Simulation summary

* WZrSi<sub>2</sub> [Pmmm, No. 47], pressure: 3 GPa: r²SCAN cell volume per atom 15.7 Å³/atom
* MnVN [I4<sub>1</sub>md, No. 109], ε_[100] = +1.5%, uniaxial: GGA-PBE (remark: doubtful) cell volume per atom 10.3 Å³/atom
* NbTa<sub>2</sub>VN<sub>4</sub> [P3m1, No. 156], pressure: 6 GPa: r²SCAN cell volume per atom 12.1 Å³/atom
* SnPb [R-3m, No. 166], biaxial ε<sub>∥</sub> = +3%, (10-10) plane: DFT-LDA cell volume per atom 27.4 Å³/atom
* YAlN2 [P4/mmm]: rSCAN cell volume per atom 12.0 Å³/atom
* PbSi<sub>5</sub>N<sub>8</sub> [R-3m, No. 166]: r²SCAN cell volume per atom 9.4 Å³/atom
* MoWCrC<sub>2</sub> [R3m, No. 160]: GGA-PBE cell volume per atom 11.0 Å³/atom
* TaScB<sub>4</sub> [Pmmm, No. 47], biaxial ε<sub>∥</sub> = -1.5%, (001) plane: PET-OMAD-S (machine-learned potential) cell volume per atom 9.0 Å³/atom